First-principles data

Q: What does SCAN give for HfZrTa6Ge4 (Amm2)?
A: The mean density of states in a window of roughly ±0.4 eV centred on E_F is 0.364 states/eV per atom.